Fe2Zn (103) (Immm) by r2SCAN => workfunction 4.58 eV
HfMnCo4Al2 (P4/mmm), (112) surface by r2SCAN => workfunction 4.55 eV
Hf3W2Si3B (11-20) (P63/mcm) by r2SCAN => workfunction 4.28 eV
TiMo2Ge (Fm-3m), (211) surface by PBEsol => workfunction 4.00 eV
KTaO2F (10-12) (P3121) by r2SCAN => workfunction 2.69 eV
K2Cu3Se3 (132) (Cmcm) by r2SCAN+rVV10 => workfunction 3.77 eV
half-Heusler LiAuSb (110) by r2SCAN => workfunction 4.47 eV
LaCu2Ga8 (100) (I4/mmm) by r2SCAN => workfunction 4.19 eV